{"formula": "CuAuAs₂Te₂", "sg": "Cc", "xc": "r2SCAN meta-GGA", "net magnetic moment μ [Bohr magnetons per atom]": 0.00}
{"formula": "Sr₃Ca₆Sn₂GeS₁₂", "sg": "Pmm2", "xc": "HSE06 hybrid DFT", "calculated direct band gap [eV]": 1.12}
{"formula": "Ag₂Bi₄O₆(CO₃)", "sg": "Fmm2", "case": "(5 1 1) facet", "xc": "r²SCAN+rVV10", "remark": "may be polar", "surface energy γ [J m⁻²]": 0.83}
{"formula": "Ca3Sc2S5", "sg": "R-3m", "xc": "r2SCAN meta-GGA", "calculated density [g/cm³]": 3.00, "formation energy with respect to competing phases [meV per atom]": 45, "cohesive energy of the solid [eV per atom]": 5.18, "density of states at the Fermi energy [per eV per atom]": 0.34}
{"formula": "ordered Cu₂Te₂.₅Se₀.₅", "sg": "Pmmn", "xc": "r2SCAN meta-GGA", "cell volume per atom [Å^3/atom]": 24.0}
{"formula": "MgCd2P2", "sg": "P-3m1", "xc": "DD-r²SCANH with spin-orbit coupling", "calculated electronic band gap [eV]": 1.09}
{"formula": "ScTiN₂", "sg": "Fd-3m", "xc": "r2SCAN meta-GGA", "shear modulus G [GPa]": 194, "modulus of elasticity [GPa]": 463}
{"formula": "YRhPdSb", "sg": "P4/nmm", "xc": "r²SCAN, from the Fermi surface", "average Drude plasma frequency [eV]": 3.01}
{"formula": "Cs₂CdZnAu₂Te₄", "sg": "C222", "xc": "r²SCANh", "calculated direct band gap [eV]": 2.96, "calculated band gap including spin-orbit coupling [eV]": 2.32, "calculated density [g/cm³]": 6.14, "formation energy with respect to competing phases [meV per atom]": 14}
{"formula": "Sc₂Ta₂C₃N", "sg": "R-3m", "xc": "r2SCAN meta-GGA", "principal plasma energy ratio ħω_p,mid/ħω_p,max": 1, "solar absorptance of a flat surface [%]": 55, "T_vis (daylight, 10 nm thick film) [%]": 45, "negative of the ratio of the real to the imaginary part of the permittivity at 633 nm": 0.00, "R(633 nm) [%]": 27, "absolute reflectance anisotropy between polarizations at 633 nm [points]": 3}
{"formula": "Sc₅GeSe₅", "sg": "C2/m", "xc": "r2SCAN meta-GGA", "cell volume per atom [Å^3/atom]": 22.1}
{"formula": "Ti₃O₃N₂", "sg": "Cmcm", "xc": "TASK", "calculated TASK band gap indirectness (E_dir − Eg) [eV]": 0.09}
{"formula": "Zn₂Pt₂GeO₈", "sg": "C2/m", "xc": "r2SCAN meta-GGA", "cell volume per atom [Å^3/atom]": 11.2}
{"formula": "Li₅Si₂B₁₂", "sg": "Amm2", "xc": "r2SCAN meta-GGA", "E_f [eV per atom]": -0.18}
{"formula": "YTiRuO₆", "sg": "P312", "xc": "HSE06 hybrid DFT", "calculated electronic band gap [eV]": 2.70}
{"formula": "CsMoBr₄", "sg": "P2/m", "xc": "r2SCAN meta-GGA", "cell volume per atom [Å^3/atom]": 36.0}
{"formula": "BiAsO₃", "sg": "Cc", "xc": "HSEsol", "net magnetic moment μ [Bohr magnetons per atom]": 0.00}
{"formula": "YTiO₃", "sg": "P-1", "xc": "r²SCAN+U", "E_f [eV per atom]": -3.53}
{"formula": "Mg₄Zr₁₃O₃₀", "sg": "P-1", "case": "temperature: 300", "xc": "Boltzmann equation in the hybrid HSE06", "average lattice thermal conductivity at room temperature from the Boltzmann transport equation (HSE06) [W m-1 K-1]": 1.72, "lowest principal lattice thermal conductivity (LTC) at room temperature from an HSE06 phonon BTE calculation [W m-1 K-1]": 1.44, "anisotropy factor κ_lat(max)/κ_lat(min) at room temperature from the BTE with the HSE06 hybrid functional": 1.39, "mode-averaged relative phonon linewidth ⟨Γ/ω⟩ (HSE06 + BTE, 300 K) [%]": 5.77, "κC/(κP + κC) at room temperature (phonon BTE, HSE06) [%]": 59.52}
{"formula": "ZrGeO₄", "sg": "I4₁/amd", "case": "temperature: 300", "xc": "r2SCAN meta-GGA", "c-axis lattice thermal conductivity at room temperature from the Boltzmann transport equation with r2SCAN [W m-1 K-1]": 15.67, "r2SCAN-calculated κph/CLTE at room temperature [MW/m]": 5.28}
{"formula": "(1 1 -5)-oriented TlI₂ surface", "sg": "P2₁/c", "xc": "r²SCAN+rVV10", "remark": "perhaps lowered by a distortion", "surface energy γ [J m⁻²]": 0.18}
{"formula": "LiNi₁₂O₁₃", "sg": "R-3", "xc": "r2SCAN meta-GGA", "cell volume per atom [Å^3/atom]": 8.9}
{"formula": "Bi₄WMoO₁₂", "sg": "P2₁", "xc": "a switching path (energies and Berry phases in r²SCAN)", "intrinsic coercive field [MV/cm]": 10.0}
{"formula": "FeCoBe₂", "sg": "I4/mmm", "xc": "r2SCAN meta-GGA", "calculated density [g/cm³]": 5.81, "formation energy with respect to competing phases [meV per atom]": 124, "cohesive energy of the solid [eV per atom]": 4.35, "density of states at the Fermi energy [per eV per atom]": 0.51}
{"formula": "(0 1 0)-oriented Zn₅Ga₁₂O₂N₁₄ surface", "sg": "Pnnm", "xc": "r2SCAN meta-GGA", "surface energy γ [J m⁻²]": 1.10}
{"formula": "La₂O₃", "sg": "P-3m1", "case": "temperature: 300", "xc": "Boltzmann equation in PET-MAD, on a structure that the potential relaxed and DFT didn't", "relative weight of the Wigner coherence term in κ_lat at room temperature (BTE with an ML interatomic potential) [%]": 10.19, "Γ_4ph/Γ_total of heat-carrying modes (300 K, BTE, ML potential) [%]": 17.9, "thermal-conductivity-weighted median phonon mean free path at room temperature from the BTE with a machine-learning interatomic potential [nm]": 4.8, "a-axis lattice thermal conductivity at room temperature (BTE, machine-learned potential) [W m-1 K-1]": 3.23, "MLIP-based phonon thermal conductivity in the b direction at room temperature from Boltzmann transport theory [W m-1 K-1]": 3.23, "lattice thermal conductivity along the c axis at room temperature (BTE, MLIP) [W m-1 K-1]": 2.61}
{"formula": "Na4Ga3Ti3O12Cl", "sg": "P-43n", "xc": "HSE06 hybrid DFT", "calculated direct band gap [eV]": 6.05}
{"formula": "MgNiSi", "sg": "Pnma", "case": "(112) surface, no spin", "xc": "r2SCAN meta-GGA", "electron work function [eV]": 4.13}
{"formula": "AuAlO2", "sg": "R-3m", "case": "temperature: 300", "xc": "r2SCAN meta-GGA", "c-axis lattice thermal conductivity at room temperature from the Boltzmann transport equation with r2SCAN [W m-1 K-1]": 34.83}
{"formula": "LiO₂", "sg": "P6₃/mmc", "xc": "r2SCAN meta-GGA", "remark": "the magnetic order is undecided", "max. atomic moment [μB]": 0.32, "μ0M [T]": 0.00, "modulus of the electron spin polarization P(EF) [%]": 0.00, "energy gain of the FM state over the most stable alternative spin configuration [meV per magnetic atom]": -2}
{"formula": "(1 1 0)-oriented Ba₂MgTaO₆ surface", "sg": "Fm-3m", "xc": "r²SCAN+rVV10", "surface energy γ [J m⁻²]": 1.21}
{"formula": "Ti₃Cu₃O", "sg": "Fd-3m", "xc": "r2SCAN meta-GGA", "charge-current spin polarization Pj (majority spin positive) [%]": 7, "minimum plasma energy ħω_p over all directions [eV]": 2.63, "intraband plasma frequency maximised over crystal directions [eV]": 2.63, "resistivity × mean free path (ρλ) [10⁻¹⁶ Ω m²]": 18.0, "ρλ along the best axis [10⁻¹⁶ Ω m²]": 18.0, "ρ0λ along the worst transport axis [10⁻¹⁶ Ω m²]": 18.0}